Calculations on AlGa3PN3 [Pm] with HSE yield a calculated lowest direct band-gap energy E_dir of 0.746 eV.
With r²SCAN, we obtain for Y2GaBP4 [Pm] (same cell size and shape as GaIn2BP4) a calculated lowest direct band-gap energy E_dir of 0.398 eV.
Calculations on Ag2Y2Se3S [Cm] with mBEEF yield a calculated lowest direct band-gap energy E_dir of 2.428 eV.
Calculations on HgMgLi2As2 [P-4m2] with PBEsol+D3(BJ) (remark: doubtful: the gap is so narrow that the bands may be crossed or inverted) yield a calculated lowest direct band-gap energy E_dir of 0.040 eV.
With PBEsol+D3, we obtain for Al3InP3As [Amm2] a calculated lowest direct band-gap energy E_dir of 1.085 eV.
With r²SCAN0, we obtain for SnCaSe2 [R-3m] a calculated lowest direct band-gap energy E_dir of 2.230 eV.
With HSE, we obtain for AgCuAl2Te4 [I-42m] a calculated lowest direct band-gap energy E_dir of 1.474 eV and a hole effective mass (harmonic mean over directions) of 0.296 m0.
Calculations on KAg2SbSe4 [I-42m] (+1% biaxial strain in the (100) plane, other dimensions held) with HISS yield a calculated lowest direct band-gap energy E_dir of 2.289 eV, an elastic strain energy of 1.117 meV/atom and an average in-plane normal stress (+ tensile, − compressive) of 0.592 GPa.
Calculations on AlGa2InAs4 [P-4m2] with TASK yield a calculated lowest direct band-gap energy E_dir of 1.489 eV.
With HISS, we obtain for AlGa4P2Sb3 [R3m] (same cell size and shape as Ga4AlP2As3) a calculated lowest direct band-gap energy E_dir of 0.796 eV.
With DFT-LDA, we obtain for Zn2HgBeS4 [R3m] a calculated lowest direct band-gap energy E_dir of 0.841 eV.
With HSE, we obtain for Hf2KN3 [P-3m1] a calculated lowest direct band-gap energy E_dir of 3.590 eV.
With r²SCAN+D3(BJ), we obtain for β-MoSi2 [P6222] a calculated lowest direct band-gap energy E_dir of 0.708 eV.
With mBEEF, we obtain for chalcopyrite BeSiN2 (+2% (110) biaxial strain, out-of-plane dimension fixed) a calculated lowest direct band-gap energy E_dir of 4.390 eV.
With DD-PBE0, we obtain for Bi2S3 [R-3c] a calculated lowest direct band-gap energy E_dir of 1.813 eV. When Bi2S3 (Pnma) is measured, the smallest direct gap is 1.7 eV (electrodeposited film).
With HSE, we obtain for rhombohedral NbKO3 a calculated lowest direct band-gap energy E_dir of 4.618 eV.